Computed values

[HSE06] MgZnO₂ (R3m), (112̄0) slab, 4.9 Å film: electron affinity (EA) = 2.92 eV
[PBEsol] akimotoite (magnesium metasilicate) (R3̄), (101̄1) slab, 7.9 Å film: electron affinity (EA) = 2.40 eV
[PBEsol] wurtzite AlAs (P63mc), (10-10) surface, 13.9 Å film: electron affinity (EA) = 3.96 eV [lab value: AlAs (F-43m): electron affinity 3.5 eV (approximate value)]
[PBE] alpha-PbO2-type titanium(IV) oxide, (001) slab, 4.9 Å film: electron affinity (EA) = 4.49 eV [lab value: TiO2 (rutile, P42/mnm): electron affinity 4 eV (single crystal, vacuum-reduced n-type, derived using Au work function 4.9 eV, Au Schottky barrier height)]
[vdW-DF-cx] Li4BaP2 (I41/amd), (110) surface, 6.6 Å film: electron affinity (EA) = 1.77 eV
[PBE+D4] β-tellurium(VI) oxide, (112̄0) slab, 7.6 Å film: electron affinity (EA) = 8.32 eV
[PBE] Al₂PAs (R3m), (112̄0) slab, 3.9 Å film: electron affinity (EA) = 3.81 eV
[HSE06+D3(BJ)-ATM] SnSiO₄ (P4̄2₁m), (100) slab, 4.5 Å film: electron affinity (EA) = 4.88 eV
[LDA] α-quartz germanium(IV) oxide, (0001) slab, 9.6 Å film: electron affinity (EA) = 5.25 eV
[HSE06@PBE] CaMgGe (F-43m), (110) surface, 14.4 Å film: electron affinity (EA) = 2.78 eV
[PBE+D3(BJ)] CaMg₂Sb₂ (P3̄m1), (0001) slab, 14.9 Å film: electron affinity (EA) = 2.72 eV
[PBEsol] ZnPtAs₂ (R3m), (112̄0) slab, 4.0 Å film: electron affinity (EA) = 4.61 eV
[PBE+D3(BJ)] 1T-hafnium(IV) sulfide (P3̄m1), two-dimensional (2D) nanosheet, 1 layer: electron affinity (EA) = 5.12 eV
[PBE] In2PAs (R3m), (11-20) surface, 8.6 Å film: electron affinity (EA) = 4.07 eV
[PBE] Co₂PBr (P6̄m2), (112̄0) slab, 4.9 Å film: electron affinity (EA) = 5.23 eV
[PBE] PbCaO₂ (Pmma), (100) slab, 9.8 Å film: electron affinity (EA) = 2.13 eV
[PBE] Al4GeO8 (C2/m), (001) surface, 7.6 Å film: electron affinity (EA) = 4.90 eV
[optB88-vdW] HfZrSn2S8 (Pm), sheet, 2 layers: electron affinity (EA) = 5.60 eV
[PBE+D3(BJ)] InGaSeTe (R3m), two-dimensional (2D) nanosheet, 2 layers (remark: doubtful): electron affinity (EA) = 3.78 eV
[HSE06@PBE] lithium aluminium oxide (P4₁2₁2), (001) slab, 9.4 Å film: electron affinity (EA) = 2.20 eV
[revPBE+D3(BJ)] SnSiS₂Se₂ (Pm), two-dimensional (2D) nanosheet, 2 layers (remark: doubtful): electron affinity (EA) = 5.27 eV
[PBE] CuPt-ordered InGaP2 (R3m), (11-20) surface, 8.1 Å film: electron affinity (EA) = 3.90 eV
[LDA] PbCdTe₂ (R3̄m), (112̄0) slab, 8.8 Å film: electron affinity (EA) = 4.49 eV
[PBE] corundum-type In2O3 (R-3c), (10-11) surface, 4.6 Å film: electron affinity (EA) = 4.82 eV [lab value: In2O3 (Ia-3): electron affinity 4.5 eV]
[SCAN] Ge2SSe (Pmc21), sheet, 4 layers (remark: doubtful): electron affinity (EA) = 3.98 eV
[r²SCAN] GeAsSe, two-dimensional (2D) nanosheet: electron affinity (EA) = 3.72 eV
[r²SCAN] Ge₅Si (Imm2), (010) slab, 18.2 Å film, hydrogen-capped: electron affinity (EA) = 3.77 eV
[HSEsol] rock-salt stannous telluride, (001) slab, 19.2 Å film (remark: doubtful: the step to a band edge, which was taken from another method's bands, may not hold here): electron affinity (EA) = 3.76 eV [lab value: SnTe (cubic, Fm-3m): electron affinity 4.5 eV (298 K)]
[r2SCAN+D3(BJ)] Zn5S2Se2Te (Imm2), (100) surface, 8.0 Å film: electron affinity (EA) = 3.44 eV
[PBE] tungsten sulfide selenide, two-dimensional (2D) nanosheet (remark: doubtful): electron affinity (EA) = 3.28 eV
[r²SCAN] TaReS₂Te₂ (Imm2), (110) slab, 5.1 Å film: electron affinity (EA) = 4.87 eV
[PBE+D4] SrAl₂Si₂ (P3̄m1), (112̄0) slab, 4.2 Å film: electron affinity (EA) = 3.37 eV